Computed values

[r2SCAN+rVV10] LaYS₃ (Pnma): bulk modulus = 72 GPa
[DFT (r2SCAN)] HfNiRhAu (Pmmm): bulk modulus = 206 GPa
[DFT (r2SCAN)] SrCu4SbP2 (P4/mmm): bulk modulus = 73 GPa
[DFT (r2SCAN)] Cu (Fm-3m): bulk modulus = 163 GPa; vs experiment: bulk modulus = 140 GPa (cold-drawn)
[DFT (r2SCAN)] RbNbO(P₂O₇) (P2₁/c): bulk modulus = 34 GPa
[DFT (r2SCAN)] VNi₂P₃ (Pmc2₁): bulk modulus = 175 GPa
[r2SCAN+U] SrFe2(P2O7)2 (P-1): bulk modulus = 76 GPa
[DFT (r2SCAN)] C15 NdIr₂: bulk modulus = 200 GPa
[DFT (r2SCAN)] TiCo₆P₄ (P6̄m2): bulk modulus = 233 GPa
[DFT (r2SCAN)] MgGa₂TeO₆ (C2/c): bulk modulus = 108 GPa
[DFT (r2SCAN)] ZrIr2Pt (P4/mmm): bulk modulus = 276 GPa
[DFT (r2SCAN)] V₃Ni₂Rh₃ (Immm): bulk modulus = 232 GPa
[DFT (r2SCAN)] Y3BS6 (Cmc21): bulk modulus = 71 GPa
[DFT (r2SCAN)] Sc₄TiTa₃N₈ (R3̄m): bulk modulus = 273 GPa
[r2SCAN+rVV10] rock-salt ErSb: bulk modulus = 69 GPa
[DFT (r2SCAN)] Sc₆GeTe₅ (C2/m): bulk modulus = 65 GPa
[r2SCAN+U] tetragonal MnSiO₃ garnet: bulk modulus = 167 GPa; vs experiment: MnSiO3 (clinopyroxene P21/c): bulk modulus = 102 GPa
[DFT (r2SCAN)] Ca₂Au₃Al₄Ge₂ (Cmmm): bulk modulus = 86 GPa
[DFT (r2SCAN)] Tb₂Ni₁₂P₇ (P6̄): bulk modulus = 186 GPa
[DFT (r2SCAN)] SrMg₄Pt (Pmma): bulk modulus = 40 GPa
[DFT (r2SCAN)] C15 TaCo₂: bulk modulus = 229 GPa
[DFT (r2SCAN)] Sr6Mg2N (Fm-3m): bulk modulus = 21 GPa
[DFT (r2SCAN)] MgInGaS₄ (I4̄): bulk modulus = 39 GPa
[DFT (r2SCAN)] Ca₂TiPt₄Ge₃ (P4̄m2): bulk modulus = 129 GPa
[r2SCAN+U] La₃CoO₆ (Cmc2₁): bulk modulus = 117 GPa
[DFT (r2SCAN)] HfZrMnRh (P4mm): bulk modulus = 178 GPa
[r2SCAN+rVV10] C₂₄H₂₀O₄PRe (I4̄): bulk modulus = 14 GPa
[DFT (r2SCAN)] Mn₂Co₃Ge (P3̄m1): bulk modulus = 208 GPa
[DFT (r2SCAN)] YPt2CuSi2 (P-3m1): bulk modulus = 149 GPa
[DFT (r2SCAN)] La₅Ni₂Ge (I4/mcm): bulk modulus = 52 GPa
[DFT (r2SCAN)] YMgPd₅P₂ (P4/mmm): bulk modulus = 145 GPa
[DFT (r2SCAN)] LuZnSn₂ (P4/nmm): bulk modulus = 70 GPa